DFT results

crystal & system & method & remark & result \\
\hline
HfO$_{2}$, antipolar o-phase (Pbca), Sn on 3.12% of cation sites, 3.12% of O sites vacant and uncompensated & zero external stress, random alloy modelled by one Hf$_{31}$SnO$_{62}$ SQS & r2SCAN+rVV10 & - & mean Sn charge state from Bader partitioning, positive for electron loss 0.53 e; mean Hf charge state from Bader partitioning, positive for electron loss 2.71 e; mean O charge state from Bader partitioning, positive for electron loss -1.36 e \\
antipolar Pbca-HfO$_{2}$ with 12.5% of the host cations replaced by tin & zero external stress, random alloy modelled by one Hf$_{28}$Sn$_{4}$O$_{64}$ SQS & r2SCAN+rVV10 & - & mean Sn charge state from Bader partitioning, positive for electron loss 2.60 e; mean Hf charge state from Bader partitioning, positive for electron loss 2.73 e; mean O charge state from Bader partitioning, positive for electron loss -1.36 e \\
tetragonal HfO$_{2}$:Sn (P42/nmc, Sn at 37.5% of cations) & zero external stress, random alloy modelled by one Hf$_{20}$Sn$_{12}$O$_{64}$ SQS & r2SCAN+rVV10 & the tetragonal cell is distorted, and is tetragonal only on average & mean Sn charge state from Bader partitioning, positive for electron loss 2.59 e; mean Hf charge state from Bader partitioning, positive for electron loss 2.74 e; mean O charge state from Bader partitioning, positive for electron loss -1.34 e \\
tetragonal ZrO$_{2}$:Sn (P42/nmc, Sn at 6.25% of cations) & zero external stress, random alloy modelled by one Zr$_{30}$Sn$_{2}$O$_{64}$ SQS & r2SCAN+rVV10 & - & mean Sn charge state from Bader partitioning, positive for electron loss 2.58 e; mean Zr charge state from Bader partitioning, positive for electron loss 2.70 e; mean O charge state from Bader partitioning, positive for electron loss -1.34 e \\
polar orthorhombic HfO$_{2}$ (space group 29) with a cation-site Sn fraction of 25% & zero external stress, random alloy modelled by one Hf$_{24}$Sn$_{8}$O$_{64}$ SQS & r2SCAN+rVV10 & - & mean Sn charge state from Bader partitioning, positive for electron loss 2.60 e; mean Hf charge state from Bader partitioning, positive for electron loss 2.73 e; mean O charge state from Bader partitioning, positive for electron loss -1.35 e \\